DFT results

transition-state theory on rev-vdW-DF2//r2SCAN+rVV10 run on clean Si(001)-(2×1) surface, reaction Si2H6(g) → Si2H5* + H* (dissociative adsorption) at neighbouring atoms of two dimers in one row (bare Si and bare Si), A = 2.36 nm² per surface cell (remark: r2SCAN+rVV10 missed its lab check on barriers) finished: common logarithm of the barrier-crossing frequency per free site, in s⁻¹, from the gas at 1 Torr and 400 °C = 3.7, common logarithm of the barrier-crossing frequency per free site, in s⁻¹, from the gas at 1 Torr and 600 °C = 3.1, common logarithm of the barrier-crossing frequency per free site, in s⁻¹, from the gas at 1 Torr and 800 °C = 2.8, common logarithm of the barrier-crossing frequency per free site, in s⁻¹, from the gas at 1 Torr and 1000 °C = 2.6, log10 of the rate constant in s⁻¹ from the adsorbed state at 400 °C = 10.3, log10 of the rate constant in s⁻¹ from the adsorbed state at 600 °C = 10.6
transition-state theory on ωB97M-V//r2SCAN+rVV10 with a CCSD(T) cluster correction run on hydroxylated α-cristobalite SiO2(101) with 4.9 single silanols per nm², reaction O-AlMe(OiPr)* + H2O → O-Al(OH)(OiPr)* + CH4 (co-reactant's ligand exchange; following O-H* + AlMe2(OiPr) → O-AlMe(OiPr)* + CH4; the grafted Al is bonded to one O and one OH of the surface), A = 1.63 nm² per surface cell (remark: r2SCAN+rVV10 missed its lab check on barriers; a lower path may exist) finished: common logarithm of the barrier-crossing frequency per free site, in s⁻¹, from the gas at 1 Torr and 100 °C = -5.1, common logarithm of the barrier-crossing frequency per free site, in s⁻¹, from the gas at 1 Torr and 200 °C = -3.6, common logarithm of the barrier-crossing frequency per free site, in s⁻¹, from the gas at 1 Torr and 300 °C = -2.6, common logarithm of the barrier-crossing frequency per free site, in s⁻¹, from the gas at 1 Torr and 400 °C = -1.9, log10 of the rate constant in s⁻¹ from the adsorbed state at 100 °C = -3.9, log10 of the rate constant in s⁻¹ from the adsorbed state at 200 °C = -0.3